| crystal | space group | case | method | remark | result |
|---|---|---|---|---|---|
| Nb | Im-3m | As substituting for Nb, 3.12% As | DFT-HSE06 | - | density of states within about 0.4 eV of the Fermi energy 1.065 states/eV per atom |
| Ag12 Ga3 Sn1 | P4/mmm, No. 123 | neutral antisite Ag on the Ga sublattice (Ag<sub>Ga</sub>) (site 1 of 2), 32-atom supercell | DFT-r2SCAN | doubtful | density of states within about 0.4 eV of the Fermi energy 0.321 states/eV per atom |
| Ge1 N1 Ti2 | R-3m, No. 166 | neutral vacant N site (Va<sub>N</sub>), 28-atom supercell | DFT-PBEsol | - | density of states within about 0.4 eV of the Fermi energy 0.667 states/eV per atom |
| Ag3 Pt1 | P-6m2, No. 187 | - | HISS | - | density of states within about 0.4 eV of the Fermi energy 0.266 states/eV per atom |
| Mo1 Nb6 Ru1 | I4/mmm, No. 139 | - | OFR2 | - | density of states within about 0.4 eV of the Fermi energy 0.735 states/eV per atom |
| ordered ZrFe<sub>4</sub>Si<sub>1.5</sub>Ge<sub>0.5</sub> | Amm2, No. 38 | - | DFT-r2SCAN | - | density of states within about 0.4 eV of the Fermi energy 0.647 states/eV per atom; degree of spin polarisation around E<sub>F</sub> -23.13 %; maximum spin magnetic moment on a single atom 2.609 μB |
| LaIr4Se8 | R-3m | P substituting for Se (site 1 of 2), 1 in 16 | DFT-r2SCAN | - | density of states within about 0.4 eV of the Fermi energy 0.311 states/eV per atom |
| MAX-phase Ti<sub>2</sub>GaN | - | Hg replacing Ga (Hg<sub>Ga</sub>), 1 of 8 replaced | OFR2 | - | density of states within about 0.4 eV of the Fermi energy 0.439 states/eV per atom |
| Cr1 Fe2 V1 | F-43m, No. 216 | - | MN15-L | doubtful | density of states within about 0.4 eV of the Fermi energy 1.045 states/eV per atom; degree of spin polarisation around E<sub>F</sub> -9.67 %; maximum spin magnetic moment on a single atom 2.792 μB |
| Ge1 Ni1 Pd1 | P4/nmm, No. 129 | Bi replacing Pd (Bi<sub>Pd</sub>), 1 of 8 replaced | DFT-r2SCAN | - | density of states within about 0.4 eV of the Fermi energy 0.391 states/eV per atom |
| Au1 Ca2 Cu3 Ge4 | P-4m2, No. 115 | neutral antisite Cu on the Ge sublattice (Cu<sub>Ge</sub>) (site 3 of 3), 30-atom supercell | EV93 | - | density of states within about 0.4 eV of the Fermi energy 0.400 states/eV per atom |
| Hf1 Pt9 Sc2 | P4/mmm, No. 123 | neutral antisite Hf on the Sc sublattice (Hf<sub>Sc</sub>), 24-atom supercell | DFT-r2SCAN | - | density of states within about 0.4 eV of the Fermi energy 0.436 states/eV per atom |
| diplatinum silicide | I4/mmm, No. 139 | Re replacing Pt (Re<sub>Pt</sub>), 1 of 16 replaced | SOGGA11 | - | density of states within about 0.4 eV of the Fermi energy 0.264 states/eV per atom |
| Al4 Cu1 Ni1 Ru1 W1 | Fmm2, No. 42 | - | DFT-PBEsol | - | density of states within about 0.4 eV of the Fermi energy 0.358 states/eV per atom; shear modulus (VRH average) 82.56 GPa; polycrystalline Young's modulus (Hill) 213.7 GPa; highest zone-center phonon frequency of the computed cell 398.8 cm-1; VRH Poisson's ratio 0.294; isotropic aggregate V<sub>P</sub> 5.941 km/s |
| Mg3Y2LuIr2Au | Amm2 | - | optB88-vdW | - | density of states within about 0.4 eV of the Fermi energy 0.603 states/eV per atom |
| Al5 As1 Ga3 N7 | Cm, No. 8 | neutral vacant N site (Va<sub>N</sub>) (site 1 of 7), 32-atom supercell | v2-sregTM | - | density of states within about 0.4 eV of the Fermi energy 0.101 states/eV per atom |